Simulation summary

With PBE, we obtain for α-Fe an average DOS within approximately ±0.2 eV of the Fermi level of 0.959 states/eV per atom, a mean Fermi velocity ⟨v_F⟩ of 4.005 10⁵ m/s, a near-E_F spin polarization of 47.54 %, a polycrystalline shear modulus in the Voigt-Reuss-Hill approximation of 87.84 GPa, a polycrystalline Young's modulus (Hill) of 229.1 GPa and a C11 of 283.1 GPa. Experiment gives it a shear modulus of 80.26 GPa (alpha, bcc), a Young's modulus of 207 GPa (annealed) and a C11 of 237 GPa (bcc, 250 K). With r2SCAN, we obtain for trigonal Pt₂Al (space group P3̄m1) (lattice fixed to that of Ni₂Al) (remark: doubtful: a control may not isolate what it is meant to, or may not be quite as described) an average DOS within approximately ±0.2 eV of the Fermi level of 0.299 states/eV per atom. Calculations on SiC (space group P-6m2) with MS2 yield an average DOS within approximately ±0.2 eV of the Fermi level of 0.266 states/eV per atom and a mean Fermi velocity ⟨v_F⟩ of 11.12 10⁵ m/s. Calculations on tetragonal Fe₄Co₃Pt (space group P4/mmm) with PBE yield an average DOS within approximately ±0.2 eV of the Fermi level of 0.716 states/eV per atom, a near-E_F spin polarization of -57.19 % and a maximum atom-resolved spin moment of 2.814 μ_B. With LDA, we obtain for Nb2MnSi6 (space group C222) (+3% biaxial strain in the (001) plane) an average DOS within approximately ±0.2 eV of the Fermi level of 0.331 states/eV per atom, a near-E_F spin polarization of -18.69 % and a maximum atom-resolved spin moment of 0.874 μ_B. With LDA, we obtain for orthorhombic Ti₂SiGe (space group Pmmm) an average DOS within approximately ±0.2 eV of the Fermi level of 0.587 states/eV per atom. With revPBE, we obtain for Ca2CdGe (space group Fmmm) (-1% uniaxial strain along [001]) an average DOS within approximately ±0.2 eV of the Fermi level of 0.335 states/eV per atom, a strain-induced change in total energy of 0.509 meV/atom and a uniaxial tensile stress (negative in compression) of -0.545 GPa. Calculations on tetragonal RbCuAlN₂ (space group P4̄m2) (biaxially strained by +1% in the (001) plane) with LDA yield an average DOS within approximately ±0.2 eV of the Fermi level of 0.656 states/eV per atom and a maximum atom-resolved spin moment of 0.000 μ_B. With AM05, we obtain for orthorhombic CuVSSe (space group Pmm2) (biaxially strained by -1% in the (001) plane) an average DOS within approximately ±0.2 eV of the Fermi level of 0.454 states/eV per atom, a mean Fermi velocity ⟨v_F⟩ of 2.450 10⁵ m/s, a near-E_F spin polarization of 99.82 % and a maximum atom-resolved spin moment of 1.877 μ_B. Calculations on cubic TaGe (space group F4̄3m) with PBEsol yield an average DOS within approximately ±0.2 eV of the Fermi level of 0.858 states/eV per atom and a mean Fermi velocity ⟨v_F⟩ of 3.651 10⁵ m/s. Calculations on hexagonal In₆GeS (space group P6̄m2) with rSCAN yield an average DOS within approximately ±0.2 eV of the Fermi level of 0.418 states/eV per atom. Calculations on orthorhombic ThPd (space group Pnma) with r2SCAN+D3(BJ)+SOC yield an average DOS within approximately ±0.2 eV of the Fermi level of 0.816 states/eV per atom. Calculations on orthorhombic AuAg₂Bi₂ (space group Cmce) (biaxially strained by +2.4% in the (100) plane) with PBEsol (remark: doubtful) yield an average DOS within approximately ±0.2 eV of the Fermi level of 0.404 states/eV per atom. With PBE, we obtain for rhombohedral Ti₂CSi (space group R3̄m) (pressurized to 2 GPa) an average DOS within approximately ±0.2 eV of the Fermi level of 0.461 states/eV per atom. With r2SCAN, we obtain for monoclinic Co₃Ni (space group P2/m) an average DOS within approximately ±0.2 eV of the Fermi level of 0.757 states/eV per atom, a near-E_F spin polarization of -64.99 % and a maximum atom-resolved spin moment of 1.838 μ_B. Calculations on trigonal AlB₃N₂Sb₂ (space group P3m1) with LDA yield an average DOS within approximately ±0.2 eV of the Fermi level of 0.148 states/eV per atom. With PBE, we obtain for tetragonal Li₂MnCoAs₂ (space group P4̄m2) (+1.6% [100] uniaxial strain) (remark: doubtful) an average DOS within approximately ±0.2 eV of the Fermi level of 0.573 states/eV per atom, a near-E_F spin polarization of -10.10 %, a maximum atom-resolved spin moment of 2.377 μ_B, a strain-induced change in total energy of 1.012 meV/atom and a uniaxial tensile stress (negative in compression) of 1.673 GPa. Calculations on hexagonal La₂Mn₂N₃Cl₃ (space group P6̄m2) (lattice fixed to that of In₂Mn₂N₃Cl₃) with PBE yield an average DOS within approximately ±0.2 eV of the Fermi level of 0.209 states/eV per atom, a near-E_F spin polarization of 69.05 % and a maximum atom-resolved spin moment of 3.474 μ_B. Calculations on monoclinic Pt₃PdGeSi₃ (space group Pm) (biaxially strained by +1% in the (010) plane) with SCAN yield an average DOS within approximately ±0.2 eV of the Fermi level of 0.235 states/eV per atom, a strain-induced change in total energy of 2.388 meV/atom and a mean in-plane stress (negative in compression) of 2.439 GPa. With PBE, we obtain for trigonal HfW₂MoN₄ (space group P3m1) (sheared by +3% between the [11̄00] and [112̄0] axes) an average DOS within approximately ±0.2 eV of the Fermi level of 0.360 states/eV per atom, a strain-induced change in total energy of 5.223 meV/atom and a σ_shear of 5.260 GPa. Calculations on cubic MoH₆ (space group Im3̄m) with r2SCAN+rVV10 (remark: doubtful) yield an average DOS within approximately ±0.2 eV of the Fermi level of 0.235 states/eV per atom. Calculations on hexagonal HfZrN₂ (space group P6̄m2) (uniaxial ε_[11̄00] = +1%, ε_⊥ = 0) with LAK yield an average DOS within approximately ±0.2 eV of the Fermi level of 0.255 states/eV per atom, a strain-induced change in total energy of 1.765 meV/atom and a uniaxial tensile stress (negative in compression) of 4.932 GPa. Calculations on tetragonal CuCl₂ (space group P4/mmm) with LDA (remark: doubtful) yield an average DOS within approximately ±0.2 eV of the Fermi level of 0.567 states/eV per atom. With PBEsol, we obtain for B2 RuAl (space group Pm-3m) (+0.8% uniaxial strain along [001]) an average DOS within approximately ±0.2 eV of the Fermi level of 0.781 states/eV per atom, a mean Fermi velocity ⟨v_F⟩ of 5.639 10⁵ m/s, a strain-induced change in total energy of 0.614 meV/atom and a uniaxial tensile stress (negative in compression) of 1.929 GPa.